DFT results

We ran r2SCAN ΔSCF on r2SCAN+rVV10 geometries on a surface Mg atom (bonded to 5 O, and to B of the adsorbate; level with the adsorbate-free surface's top heavy atom; one of 2 alike) beside reacted B2H6 (rearranged) on clean (100)-oriented MgO surface (θ = 0.71 nm⁻²) (remark: its lab check passed, but had no case like this; other products may be lower) and found that its Mg 2p3/2 chemical shift referenced to the substrate's own Mg 2p3/2 line is 0.77 eV, its initial-state component of the Mg 2p3/2 binding energy shift with respect to the substrate line is 0.58 eV and its Mg 2p3/2 core-level shift from the substrate line (final-state part only) is 0.19 eV.